Calculated properties

Task: estimate the HSE result for the Tm(SeO3)Cl(101) surface [Pnma] (terminated by O (out of SeO) over Se (out of SeO) and Cl, from the bulk band edges) (remark: 4f levels left out).
Answer: electron affinity 2.6 eV

Task: estimate the HSE result for the (011) surface of C9H10AgNO2 [P21] (ending in H over H, half a plane of H and C2H, from the bulk band edges).
Answer: electron affinity 1.3 eV

Q: What does r²SCAN give for the rhombohedral K2Sn2O3(01-12) surface (terminated by K2O over Sn2O2, from the bulk band edges)?
A: The electron affinity is 0.6 eV.

Q: What does HSE give for the (130) surface of Ba2InGaO5 [Imma] (ending in half a plane of Ga over O, from the bulk band edges)?
A: The electron affinity is 2.0 eV.